Computed values

MoTa3W2 (P3m1, #156) by PBEsol → enthalpy of formation -0.08 eV atom⁻¹
Au4Ag7Sb (C2/m) by HSE06 (remark: doubtful: it includes the strain energy of another functional's geometry) → enthalpy of formation -0.04 eV atom⁻¹
AgCu3Hf2In4Mg4Zr2 (Cmm2, #35) by PBEsol → enthalpy of formation -0.10 eV atom⁻¹
P2PdPt3Te6 (C2/m, #12) by r2SCAN+D3(BJ)-ATM → enthalpy of formation -0.30 eV atom⁻¹
AgNi2Zr2 (P4/mbm, #127) by LDA (remark: doubtful: it includes the strain energy of another functional's geometry) → enthalpy of formation -0.40 eV atom⁻¹
Ru3Ge (P63/mmc) by r²SCAN → enthalpy of formation 0.14 eV atom⁻¹
Ca2InMgO (P4/mmm, #123) by SevenNet-0 (machine-learned potential) (remark: doubtful: it relaxed to a cell whose proportions differ from the given one's by over 8%) → enthalpy of formation -1.31 eV atom⁻¹
AuLaN (P4/nmm, #129) by PBEsol → enthalpy of formation -0.94 eV atom⁻¹
ZrNbO4 (C2/m) by r²SCAN → enthalpy of formation -3.16 eV atom⁻¹
Ti8FeCoRh2 (I4/mmm) by PBEsol → enthalpy of formation -0.46 eV atom⁻¹
Hg2MgTe5Zn2 (I-4m2, #119) by r²SCAN → enthalpy of formation -0.50 eV atom⁻¹
Te5S (P1) by r2SCAN+D3(BJ)-ATM+SOC → enthalpy of formation 0.01 eV atom⁻¹
Cd2HgSeTe2 (Cmc21) by PET-OMat-S (machine-learned potential) → enthalpy of formation -0.39 eV atom⁻¹
Al4Ir2NiPt (P4mm, #99) by HSE06 (remark: doubtful: it includes the strain energy of another functional's geometry) → enthalpy of formation -1.03 eV atom⁻¹
C2GaSeTi4 (P-6m2, #187) by r²SCAN → enthalpy of formation -1.05 eV atom⁻¹
Ca6GeSi3Sr2 (Pm, #6) by r²SCAN → enthalpy of formation -0.58 eV atom⁻¹
Ga2In5N7 (I-4m2, #119) by LDA (remark: doubtful: it includes the strain energy of another functional's geometry) → enthalpy of formation -0.46 eV atom⁻¹
HfN4TaTi2 (P3m1, #156) by r²SCAN → enthalpy of formation -1.67 eV atom⁻¹
Bi3In2Sb (P-6m2, #187) by r²SCAN → enthalpy of formation 0.11 eV atom⁻¹
Zr4CoRu3Si4 (P-1) by SevenNet-l3i5 (machine-learned potential) (remark: doubtful: it relaxed to a cell whose proportions differ from the given one's by over 8%) → enthalpy of formation -0.84 eV atom⁻¹
AlAs6GaIn6P2 (I4/mmm, #139) by PBEsol → enthalpy of formation -0.05 eV atom⁻¹
Co2FeMn (I-4m2, #119) by PBEsol (remark: doubtful) → enthalpy of formation -0.01 eV atom⁻¹
S4Si3SnTe4 (P1, #1) by r2SCAN+D3(BJ) → enthalpy of formation -0.39 eV atom⁻¹
ordered Ir2Si0.25Ge0.75 (Pm, #6) by HSE06 → enthalpy of formation -0.33 eV atom⁻¹
HfGa2-type Al2Ti by PBEsol → enthalpy of formation -0.44 eV atom⁻¹
VW8 (I4/mmm) by PET-OMat-S (machine-learned potential) → enthalpy of formation -0.04 eV atom⁻¹
CdCuBi4S8 (C2/m) by r²SCAN → enthalpy of formation -0.43 eV atom⁻¹
AlCoF6 (R-3, #148) by r²SCAN → enthalpy of formation -2.96 eV atom⁻¹
Ru2Ir3Co2 (C2/m) by PET-OMat-S (machine-learned potential) → enthalpy of formation 0.04 eV atom⁻¹
Ge3NiPt4Sr2 (P-4m2, #115) by MACE-MPA-0 (machine-learned potential) → enthalpy of formation -0.71 eV atom⁻¹
TiNbC (R3m) by AM05 (remark: doubtful: it includes the strain energy of another functional's geometry) → enthalpy of formation -0.61 eV atom⁻¹
SeTeW (C2/m, #12), 2D sheet, 1 layer by r2SCAN+D3(BJ) → enthalpy of formation -0.26 eV atom⁻¹